Simulation summary

TaTiW₂ in P4/mmm, tetragonal / DFT (PBE) / elastic constant C13 178.4 GPa / elastic constant C33 300.9 GPa / elastic constant C44 67.98 GPa / Poisson's ratio (Hill average) 0.363 / longitudinal speed of sound in a polycrystal 4.529 km/s / transverse speed of sound in a polycrystal 2.100 km/s
hexagonal close-packed Zn / r2SCAN meta-GGA / bulk modulus 76 GPa [lab value: bulk modulus = 70 GPa (polycrystal, 293 K)]
AlBaHSi in P3m1, trigonal, uniaxial strain ε = -0.8% along [0001] / DFT (PBEsol) / mean transverse strain 0.133 %
N₂TaTi in P6̄m2, hexagonal, constrained to the HfTaN₂ lattice / r2SCAN meta-GGA (remark: doubtful: the k-mesh, or the interpolation on it, may be too coarse) / resistivity at 300 K 78.1 μΩ cm